Simulation summary

| crystal | space group | system | functional | remark | result |
|---|---|---|---|---|---|
| isolated slab with 8 metal-atom layers built from bulk ferroelectric Pca21 HfO2 in the (101) orientation | - | polar axis c, 1×2 cell, with 1 × (F⁻ added on the positive face and O replaced by F on the negative face) per 73 Å² cell | one-shot HSE06 on r²SCAN+rVV10 orbitals and geometries | not checked against measurements; includes the effect of the field from its faces' net charge | excess energy per surface area (mean of both faces, relative to the crystal and free HF and H2O at 0 K) 1.411 J/m²; energy relative to the bulk monoclinic (P21/c) phase and free HF and H2O at 0 K 472.6 meV per cation; energy change from the bare film (per pair of charges put on the faces, taking up HF and giving off H2O, negative if favorable) -4.724 eV |
| one CH4 molecule on free-standing monolayer h-BN with a ten-atom hole (two fused rings) whose 8 rim atoms each carry one H | - | the relaxed defect's two sides differ, and one is called the upper, in its physisorption well on the way out below | HSE06-D3(BJ) on r²SCAN+rVV10 geometries | - | calculated gap between the filled and empty levels at Γ (in a periodic sheet of 94 atoms) 5.64 eV |
| a-In–Ga–Zn–O with cation ratio In:Ga:Zn = 1:3:6 | - | O atom (bonded to 2 In and 2 Zn; 3.89 Å from the defect) at an O vacancy (charge 0; the missing O was bonded to 1 Ga and 3 Zn; nearest metals Zn at 1.5 Å, Zn at 1.6 Å, Zn at 1.9 Å, Ga at 2.6 Å and Zn at 3.1 Å) | DFT (r2SCAN) | such values missed their lab check; a learned potential made the glass; includes a lasting rearrangement of the glass | quadrupole coupling C_Q of ¹⁷O 2.85 MHz; field-gradient asymmetry η 0.69 |
| Mo(110) surface with a 1/2 ML (2×1) oxygen overlayer in threefold sites | - | surface Mo atom (bonded to 2 O and 10 Mo, and to C of the adsorbate; 1.1 Å below the adsorbate-free surface's top heavy atom) beside reacted GaMe3 (split into C2H6Ga (on O) and CH3 (on Mo)), coverage 0.89 per nm² | r²SCAN+rVV10 | other products may be lower | shortest bond length Mo-O 2.05 Å; longest bond length Mo-O 2.18 Å; shortest bond length Mo-Mo 2.61 Å; longest bond length Mo-Mo 3.19 Å; bond length Mo-C (to the adsorbate) 2.44 Å |
| β-Ga2O3 | - | N interstitial, charge +1, spin 1, about Cs symmetry, nucleus: Ga with 5 O at 1.91 to 2.09 Å and 1 N at 2.04 Å, 2.04 Å from the atom with the most spin, mean of 2 alike | hybrid DFT (HSE06) | the isotropic part lacks core polarization | principal ⁶⁹Ga hyperfine value (smallest in size) 60.0 MHz; principal ⁶⁹Ga hyperfine value (middle in size) 60.8 MHz; principal ⁶⁹Ga hyperfine value (largest in size) 90.2 MHz |
| neutral C atom interacting with a neutral Pb atom in vacuum | - | lowest electronic state found, spin-unrestricted | scalar-relativistic MP2 | unlike r2SCAN's | net number of unpaired spins (1.8 Å apart) 0.00 |
| SiO2(101) surface (α-cristobalite) bearing 4.9 OH/nm² as single silanols | - | reaction O-MoOCl3* + H → O-MoOCl2* + HCl (ligand's removal by a hydrogen atom; following O-H* + MoOCl4 → O-MoOCl3* + HCl; the grafted Mo is bonded to one O of the surface), 1.63 nm² cell | r²SCAN+rVV10 | - | zero-point correction to the reaction energy (from the separated reactants to the separated products) 0.14 eV |
| reaction Ru(Me-amd)2(CO)2(g) + 2 [Al(CH3)2Cl]2(g) → RuAl2(s) + 2 Al(CH3)Cl2(g) + 2 CH3CHNCH3(g) + CH2NH(g) + HCN(g) + 2 CO(g) + 6 CH3(g) | - | Me-amd: N,N'-dimethylacetamidinate | optB88-vdW//rev-vdW-DF2 | this method missed its lab check, putting depositions too far uphill | electronic reaction energy 16.60 eV; reaction free energy with each gas at 1 bar (200 °C) 7.73 eV; reaction free energy with each gas at 1 bar (300 °C) 6.11 eV; reaction free energy with each gas at 1 bar (400 °C) 4.51 eV |
| AlN(10-10) with 1 ML NH2 atop surface Al and 1 ML H atop surface N (one per site) | - | band of the symmetric N-H stretch of weakly hydrogen-bonded NH2 bonded to Al and Hf (one mode per cell) at the reacting site after the step N-H* + Hf(NMe2)4 → N-Hf(NMe2)3* + HNMe2, 0.9 nm² cell | rev-vdW-DF2 | not checked against measurements; the product may have lower forms | infrared intensity (per cell, field normal to the surface) 0.4 km/mol |
| Ag | Fm-3m | V on Ag's site at the intrinsic stacking fault on (111) | DFT (r2SCAN) | - | Bader charge of V (on the site nearest the fault plane) 0.94 e; distance from V to its nearest atom (on the site nearest the fault plane) 2.894 Å; Bader charge of V (far from the fault) 0.94 e; distance from V to its nearest atom (far from the fault) 2.892 Å; relaxation volume (far from the fault) -0.8 Å³ |
| 5-layer WSe2 slab with the stacking sequence AbA BcB AbA CaC AcA | - | sites lettered from the bottom, anions in capitals | r²SCAN+rVV10 | not checked against measurements | mean electrostatic potential at layer 2's atoms minus layer 1's (from the bottom) -38.6 mV; electron transfer upward from layer 1 to layer 2 1.35 ×10¹² cm⁻²; mean electrostatic potential at layer 3's atoms minus layer 2's (from the bottom) 47.6 mV; electron transfer upward from layer 2 to layer 3 -1.46 ×10¹² cm⁻²; mean electrostatic potential at layer 4's atoms minus layer 3's (from the bottom) 47.8 mV; electron transfer upward from layer 3 to layer 4 -1.45 ×10¹² cm⁻² |
| monoclinic (P21/c) HfO2 with In on 18.8% of the cation sites and compensating vacancies on 4.69% of the O sites | - | stress-free, one quasi-random Hf26In6O61 cell | HSE06 on r²SCAN+rVV10 geometries | not checked against measurements | energy relative to the polar Pca21 phase -64.4 meV per formula unit |
| bare Cu(111) slab | - | O atom (bonded to 3 Cu of the surface) of reacted HO2 (split into OH (on Cu) and O (on Cu)), coverage 1.14 per nm² | PBEsol ΔSCF on r²SCAN+rVV10 geometries | not checked against measurements; other products may be lower | core-level O 1s binding-energy shift (relative to O bonded to 2 H in gaseous H2O, after adding the adsorbate-free surface's work function) -5.99 eV |
| bare TiN(100) | - | reaction Mo(MeCp)(CO)2(NO) → Mo(MeCp)(CO)2* + NO* (Mo(MeCp)(CO)2(NO) = dicarbonyl(methylcyclopentadienyl)(nitrosyl)molybdenum), 1.16 nm² cell | rev-vdW-DF2//r²SCAN+rVV10 | not checked against measurements | reaction energy (from the separated reactants to the adsorbed products, with the surface annealed) -1.22 eV |
| 4H-SiC(0001), with one H on each top Si atom, after adsorbing 1.0 HF per nm² | - | 0.98 nm² cell | r²SCAN+rVV10 | a rebuilt layer, which a real surface needn't reach; on the hexagonally stacked one of this polytype's two terraces | mean Bader charge (added F bonded to 1 Si) -0.88 e; mean F-Si bond length (added F bonded to 1 Si) 1.608 Å |
| near-interface Si dangling bond (back bonds: 2 Si, 1 O) in a HfO2/SiO2/Si(001) stack | - | 0.6 Å into the Si from interface 1, the upper (001) face of Si against SiO2, total charge +1, reaction: Si-H + H in a bond of the channel → bare Si + H2 | DFT (r2SCAN) | one path at one site in one model; the same calculation in HSE06 missed its lab check | reverse barrier 0.71 eV |
| cubic AuAl2 | Fm-3m | fluorite-type structure, in tension along [110], other stresses relaxed | DFT (PBEsol) | the same calculation in r2SCAN missed its lab check | ideal tensile strength (first peak of the true stress) 15.2 GPa |
| InGaZnO4 (amorphous) | - | Ga atom (bonded to 5 O; to 4 O without the defect; 3.22 Å from the defect) at an O vacancy holding one H (charge +1; as H on metal; the missing O was bonded to 2 Ga and 2 Zn; nearest metals Zn at 1.7 Å, Ga at 1.7 Å, Ga at 2.3 Å, Zn at 2.6 Å and Zn at 3.6 Å) | DFT (r2SCAN) | not checked against measurements; a learned potential made the glass; without the cell's charged background, about 0.2 eV higher per unit of positive charge; with the core hole its sign may differ | initial-state Ga 1s binding-energy shift (relative to its element's mean in the defect-free film) -0.07 eV; initial-state Ga 1s binding-energy shift (relative to the same atom without the defect) -0.13 eV |
| In2O3 (amorphous) | - | O atom (bonded to 3 In; 3.05 Å from the defect) at an O vacancy (charge +2; the missing O was bonded to 3 In; nearest metals In at 2.5 Å, In at 2.9 Å, In at 3.2 Å, In at 3.6 Å and In at 3.8 Å) | HSE06 on r²SCAN geometries | such values missed their lab check; a learned potential made the glass; includes a lasting rearrangement of the glass | quadrupole coupling C_Q of ¹⁷O 3.87 MHz |
| an extra Li atom in hydrogenated amorphous silicon nitride (SiN:H) with 20% H | - | Fermi level at mid-gap | DD-PBE0 on r²SCAN geometries | not checked against measurements; the glass is a bond-switching model | most stable charge state 1 e |
| H-passivated Ge(100)-2×1 surface made up of H–Ge–Ge–H dimers | - | band of the Hf-N stretch of N bonded to two C and Hf (mixed with the rock of CH3 bonded to C; the higher in wavenumber of 2 such; one mode per cell) at the reacting site after the step Ge-H* + Hf(NEtMe)4 → Ge-Hf(NEtMe)3* + HNEtMe, 1.3 nm² cell | DFT (PBEsol) | not checked against measurements; the product may have lower forms; rough, from few k-points | infrared intensity (per cell, summed over both in-plane directions) 3.0 km/mol |
| bare Ni(100) slab | - | surface Ni atom (bonded to 8 Ni; level with the surface's top heavy atom; one of 16 alike) | r²SCAN ΔSCF on r²SCAN+rVV10 geometries | its calibration, in a metal, may not carry over; about the mean of a spin-split line | core-level Ni 2p3/2 binding energy (from the Fermi level, calibrated to one measured line) 851.55 eV |
| SiClN(CH3)2* → N(CH3)2* + SiCl* on Si-terminated C54-TiSi2(111) | - | - | r²SCAN+rVV10//rev-vdW-DF2 | not checked against measurements | reaction energy (each species adsorbed separately) 0.17 eV |
| Si3N4 on the polar planes of GaN | - | Ga atom (bonded to 3 N at 1.94 to 2.09 Å and 1 Ga at 2.67 Å; 1.8 Å from the defect's centre; 0.7 Å into the GaN from the interface at the Ga face (0001) of GaN) at an N vacancy (charge -1; 1.4 Å into the GaN from the interface at the Ga face (0001) of GaN) in a stack | r²SCAN ΔSCF on HSE06 geometries | atoms' shifts narrowly missed their lab check; one small model of the interface | core-level Ga 2p binding-energy shift (relative to the same atom without the defect) -0.75 eV |